First-principles data

DFT (PBEsol) gives the (10-10) CoCu3Sn4 surface (#164) (thickness t = 7.0 Å) a density of states within about 0.2 eV of the Fermi level of 0.704 states/eV per atom.
vdW-DF-C09 gives MnP-type NiSi a density of states within about 0.2 eV of the Fermi level of 0.286 states/eV per atom.
DFT (PBE) gives a (001) film of TaC (about 11 Å thick, with Nb for the outermost Ta) a density of states within about 0.2 eV of the Fermi level of 0.327 states/eV per atom.
DFT (PBE) gives a slab model of the (11-20) surface of NiAs (approx. thickness 7 Å, Fe instead of the outermost Ni) a density of states within about 0.2 eV of the Fermi level of 0.760 states/eV per atom, a spin polarisation near the Fermi level of -23.65 % and a largest spin moment on one atom of 1.648 μB.